First-principles data

BaPt4In6 [P-6m2], neutral In-on-Pt antisite (8-fold site), 33-atom cell, from the pure elements
functional: SOGGA
remark: doubtful: it includes the strain energy of another functional's geometry
energy of formation: 0.8 eV

tetragonal yttrium palladium zinc silicide Y2Pd3ZnSi4 [P-4m2], Cu_Pd (5-fold site), 1 in 12
functional: r2SCAN
length of lattice vector a: 4.064 Å
unit cell dimension c: 10.25 Å
average distance from the dopant site to its 5 nearest neighbors: 2.352 Å
ΔV_atom/V_atom: -0.683 %

tetragonal intermetallic HfTiZn2 [P4/mmm], Ti_Zn (q = 0), 32-atom cell, from the pure elements
functional: r2SCAN
energy of formation: 0.7 eV

LuYO4 [Cm], (010) surface, 9.1 Å film
functional: HSE06
ionization potential (IP): 4.9 eV